Simulation summary

hexagonal Sr₂Pd₃In₆ (P-62m, hexagonal) by r2SCAN meta-GGA → resistivity–mean free path product along the worst axis 20.0 ×10⁻¹⁶ Ω m²